amorphous In-Ga-Zn oxide (In:Ga:Zn = 1:2:1), In atom (bonded to 5 O at 2.10 to 2.22 Å), defect-free, quenched sample 2 by LAK on r2SCAN geometries (remark: such values missed their lab check, which had only other elements; a learned potential made the glass) → ¹¹⁵In NQCC (C_Q) -187 MHz
amorphous In-Ga-Zn oxide (In:Ga:Zn = 10:1:1), In atom (bonded to 6 O at 2.14 to 2.36 Å), defect-free, quenched sample 3 by r2SCAN with semicore states (remark: such values missed their lab check, which had only other elements; a learned potential made the glass) → ¹¹⁵In NQCC (C_Q) -180 MHz
amorphous In-Ga-Zn oxide (In:Ga:Zn = 1:1:4), In atom (bonded to 6 O; 2.79 Å from the defect) at interstitial H (charge +1; as a hydroxyl; nearest metals Zn at 2.5 Å, In at 2.6 Å, Ga at 2.7 Å, In at 2.8 Å and Zn at 2.9 Å) by LAK on r2SCAN geometries (remark: such values missed their lab check, which had only other elements; a learned potential made the glass; the sign means little, as η is near 1) → ¹¹⁵In NQCC (C_Q) 158 MHz
non-crystalline In-Zn oxide of metal composition In:Zn = 1:1, In atom (bonded to 5 O; to 6 O without the defect; 2.35 Å from the defect) at an O vacancy (charge +2; the missing O was bonded to 4 In; nearest metals In at 2.3 Å, In at 2.3 Å, In at 2.3 Å, In at 2.5 Å and In at 3.3 Å) by LAK on r2SCAN geometries (remark: such values missed their lab check, which had only other elements; a learned potential made the glass; the structure isn't a minimum in HSE06; includes a lasting rearrangement of the glass) → ¹¹⁵In NQCC (C_Q) 271 MHz
InGaZnO4 (amorphous), In atom (bonded to 6 O; 3.65 Å from the defect) at an O vacancy holding two H (charge 0; as two H on metals; the missing O was bonded to 3 In and 1 Zn; nearest metals In at 2.1 Å, In at 2.3 Å, Zn at 2.3 Å, In at 2.4 Å and Zn at 2.9 Å) by DFT (r2SCAN) (remark: such values missed their lab check, which had only other elements; a learned potential made the glass; includes a lasting rearrangement of the glass) → ¹¹⁵In NQCC (C_Q) -327 MHz, EFG asymmetry parameter η 0.69
non-crystalline In-Ga oxide of metal composition In:Ga = 1:1, In atom (bonded to 5 O; 3.36 Å from the defect) at interstitial H (charge -1; as a hydroxyl; nearest metals Ga at 2.5 Å, Ga at 2.5 Å, Ga at 2.5 Å, In at 2.5 Å and Ga at 3.1 Å) by DFT (r2SCAN) (remark: such values missed their lab check, which had only other elements; a learned potential made the glass; metals trap two of the electrons, and in HSE06 such forms are almost never as stable as charge +1; includes a lasting rearrangement of the glass) → ¹¹⁵In NQCC (C_Q) 156 MHz, EFG asymmetry parameter η 0.88
In2O3 (amorphous), In atom (bonded to 5 O; 2.99 Å from the defect) at interstitial H (charge -1; as a hydroxyl; nearest metals In at 2.3 Å, In at 2.6 Å, In at 2.7 Å, In at 2.8 Å and In at 3.0 Å) by LAK on r2SCAN geometries (remark: such values missed their lab check, which had only other elements; a learned potential made the glass; it may ionize in a larger cell; metals trap two of the electrons, and in HSE06 such forms are almost never as stable as charge +1; includes a lasting rearrangement of the glass) → ¹¹⁵In NQCC (C_Q) 187 MHz
amorphous 2:1:2 indium-gallium-zinc oxide, In atom (bonded to 6 O at 2.16 to 2.29 Å), sample 3, generated by quenching, no defect introduced by r2SCAN with semicore states (remark: such values missed their lab check, which had only other elements; a learned potential made the glass) → ¹¹⁵In NQCC (C_Q) 150 MHz